{"formula": "SiH3SiH2 adsorbed on the Ir(211) surface precovered with 12.8 × 10^14 F atoms/cm²", "case": "lateral cell area: 1.09 nm²", "xc": "rev-vdW-DF2", "remark": "the layer rearranges into a higher form than its reference, and a lower one may exist; an adsorbate has partly split; an adsorbed state may be short-lived", "shortest Si–Ir bond length between adsorbate and surface [Å]": 2.33, "shortest H–Ir bond length between adsorbate and surface [Å]": 1.64, "max. Si-H bond length (adsorbate) [Å]": 1.90, "intramolecular Si–Si bond length of the adsorbed species [Å]": 2.71}